First-principles data

rev-vdW-DF2 run on Mo(C₆H₆)₂_ad on the Si termination of tetragonal MoSi₂(112) already bearing Mo adatoms at an areal density of 19.4 nm⁻², 1.65 nm² cell (remark: the surface itself rearranges; an adsorbed state may be short-lived) finished: shortest bond from adsorbate Mo to surface Mo = 2.58 Å, shortest bond from adsorbate C to surface Mo = 2.15 Å, shortest bond from adsorbate H to surface Mo = 2.09 Å, longest C-C bond length within the adsorbate = 1.52 Å, longest Mo-C bond length within the adsorbate = 2.51 Å
rev-vdW-DF2 run on MoO2(acac)2 adsorbed on Mo(110) precovered with 9.1 NH per nm², 1.75 nm² cell, acac: acetylacetonate (remark: the layer rearranges into a higher form than its reference, and a lower one may exist; the layer has a lower arrangement that the search missed) finished: shortest bond from adsorbate Mo to surface Mo = 2.57 Å, shortest bond from adsorbate C to surface Mo = 2.26 Å, shortest bond from adsorbate O to surface Mo = 2.08 Å, longest C-C bond length within the adsorbate = 1.52 Å, longest Mo-O bond length within the adsorbate = 2.14 Å, longest C-O bond length within the adsorbate = 1.43 Å